Simulation summary

| compound | symmetry | case | method | remark | result |
|---|---|---|---|---|---|
| an isolated pair of neutral Kr and I atoms | - | lowest electronic state found, relative to the separate atoms | scalar-relativistic Hartree-Fock | not checked against measurements | interatomic potential at 0.3 Å 11149.1 eV; interatomic potential at 0.35 Å 7635.7 eV; interatomic potential at 0.4 Å 5293.2 eV; interatomic potential at 0.45 Å 3758.0 eV; interatomic potential at 0.5 Å 2761.2 eV; interatomic potential at 0.6 Å 1606.2 eV |
| hexagonal BRh | - | - | DFT-r2SCAN | not checked against measurements | fraction of the total Fermi surface area in closed hole pockets 55 %; fraction of the Fermi surface area on open sheets 45 % |
| a-TiO₂ (4.1 OH/nm²) | - | reaction C2H3O2* + H2O → AcOH + OH* at a full inhibitor layer of acetic acid (bound by AcOH + OH* → C2H3O2* + H2O; 4.1 per nm²), lateral cell area 1.46 nm², under 10 Pa of gas | transition-state theory on rev-vdW-DF2//r2SCAN+rVV10 | r2SCAN+rVV10 missed its lab check on layers' densities and losses; one patch of a glass that a learned potential made | log10 kr (reverse reaction, kr in s⁻¹) at 250 °C 12.8; Arrhenius activation energy for product desorption into the gas phase at 250 °C 1.09 eV; log10 of the first-order rate constant for desorption of the gaseous product in s⁻¹ at 250 °C 7.0; log10 of the reactive sticking probability at 250 °C -2.7 |
| post-reaction complex of the ligand exchange GeCl₄ + Al(C₂H₅)₃ → GeCl₃CH₂CH₃ + Al(C₂H₅)₂Cl in the gas phase | - | multiplicity = 1 | ωB97X-D3(BJ) | - | S − ΣS(free reactants) at 298 K, 1 bar -166.0 J/(mol K); r(Cl–Al) for the extra bond linking the two reactants 2.53 Å; Mayer bond order of the additional Cl–Al bond between the two reactants 0.35; Hirshfeld partial charge summed over the first reactant's atoms -0.05 e |
| amorphous In-Ga-Zn oxide (In:Ga:Zn = 1:4:1) | - | Ga atom (bonded to 5 O; to 4 O without the defect; 3.48 Å from the defect) at interstitial H (charge -1; as H on metal; nearest metals Ga at 1.6 Å, Ga at 2.2 Å, Ga at 3.2 Å, Ga at 3.3 Å and In at 3.4 Å) | LAK on r2SCAN geometries | such values missed their lab check; a learned potential made the glass; usually not the lowest form at this charge; includes a lasting rearrangement of the glass | ⁷¹Ga C_Q -28.7 MHz |
| a-HfO₂ (6.7 OH/nm²) | - | reaction SiMe3(OMe) → SiMe3* + OMe* (with further changes of bonds; SiMe3(OMe) = methoxytrimethylsilane), lateral cell area: 1.19 nm² | HSE06-D3(BJ)//r2SCAN+rVV10 | r2SCAN+rVV10 missed its lab check on barriers; a lower path may exist; one patch of a glass that a learned potential made | activation energy Ea referenced to the adsorbed state 1.40 eV; apparent barrier (transition state vs. separated reactants) 0.01 eV |
| aqueous cleavage of the Si-O bond of Si(CH3)(OH)2-OSiH3 (a cluster model of a low-k organosilicate) by water (helped by H2PO4⁻) | - | explicit solvation by 3 further H2O, 1 mol dm⁻³ etchant, by an associative mechanism | LC-ωPBE-D3(BJ)/SMD//B3LYP-D4 | this method missed its lab check; in ωB97M-V/SMD it lies below a neighboring minimum, so is no barrier from that side | ΔG at 25 °C from the separated reactants to the first transition state (Si–O bond formation with hydrogen transfer) 67.8 kJ mol⁻¹; free-energy change from the separated reactants to the second transition state (Si–O bond scission accompanied by hydrogen transfer) at 25 °C 77.3 kJ mol⁻¹ |
| Gd-substituted Al₀.₇₅Sc₀.₂₅N in the zinc blende structure, with a Gd cation site fraction of 16.7% | - | zero external stress, random alloy modelled by one Al₂₈Sc₁₂Gd₈N₄₈ SQS | r2SCAN+rVV10 | - | effective coordination number around N 3.6; mean bond length at N sites 1.981 Å |
| CH₃CH₂CH₂CH adspecies on the Si termination of C54 TiSi₂(111) | - | - | r2SCAN+rVV10//rev-vdW-DF2 | the same calculation in rev-vdW-DF2 missed its lab check | formation energy with CH₄(g) and H₂(g) as reference states 2.95 eV |
| β-Ga₂O₃ | #12 | directionally averaged | HSE06 (partly with r2SCAN force constants) + Boltzmann transport (3- and 4-phonon scattering) | not checked against measurements | κph at room temperature for monoisotopic material 16.4 W m⁻¹ K⁻¹ |
| oxygen-deficient, lanthanum-doped ZrO₂ in the polar Pca21 structure (compensating vacancies on 1.56% of O sites, dopants on 6.25% of cation sites and filling adjacent cation layers one by one along the c axis) | - | Zr₃₀La₂O₆₃ supercell, cell shape and volume relaxed to zero stress | DFT-PBEsol | - | εr^S (static, mean) 27.9; static dielectric constant for E ∥ a (long axis), clamped cell 24.5; static dielectric constant along b at fixed strain 29.2; static dielectric tensor component ε33 at fixed strain, with 3 along the polar axis c 30.0 |
| the reaction 1/2 [IrCl3]2(g) → Ir(s) + 3/2 Cl2(g) | - | - | ωB97M(2) with measured sublimation enthalpies | the same calculation in ωB97M-V missed its lab check | reaction enthalpy at 298 K 1.08 eV |
| bond cleavage in MoO(NH)(OH)* yielding MoO₂(NH)* and H* on the Mo/N-terminated (001) facet of β-phase Mo₂N | - | - | harmonic transition-state theory on optB88-vdW//rev-vdW-DF2 | the same calculation in rev-vdW-DF2 missed its lab check on barriers; the program warned about an electronic state | decadic logarithm of the forward rate coefficient in s⁻¹ at 200 °C 5.9; decadic logarithm of the forward rate coefficient in s⁻¹ at 300 °C 7.2; decadic logarithm of the forward rate coefficient in s⁻¹ at 400 °C 8.1; log10 of the reverse reaction rate per site in s⁻¹ at unit coverages and 300 °C 1.2 |
| the aqueous cleavage of the Si-N bond of Si(NH2)2F-NHSiH3 (a cluster model of silicon nitride) by HF2⁻ | - | 6 further explicit waters, etchant at 1 mol/L, an alternative to the lowest path found, associative path | ωB97M-V/C-PCM//B3LYP-D4 | this method missed its lab check; ωB97M-V's Si-N barriers are far below those from measured etch rates | effective activation Gibbs energy at 25 °C (maximum rise above the lowest preceding minimum, reactants included) 63.9 kJ mol⁻¹ |
| gas-phase reaction [AlMe2(OEt)]2 → 2 AlMe2(OEt) | - | - | a collision-limit estimate on PBE0-D3(BJ) | not checked against measurements | log10 k∞ (s⁻¹), upper bound, 200 °C -5.9; log10 k∞ (s⁻¹), upper bound, 300 °C -1.2; log10 k∞ (s⁻¹), upper bound, 400 °C 2.0 |
| Ge dangling bond back-bonded to three Ge atoms near the nitrided GeO₂/Ge(001) interface | - | 0.9 Å into the Ge from interface 1, total charge 0, reaction: Ge• + H2 → Ge-H + H | HSE06 + transition-state theory with a kT/h prefactor | one path at one site in one model; the released atom ends up bonded, not free; not checked against measurements | order of magnitude, log10(k/s⁻¹), of the forward rate with zero-point vibrational energy correction at 125 °C 2.2; order of magnitude, log10(k/s⁻¹), of the forward rate with zero-point vibrational energy correction at 400 °C 6.8 |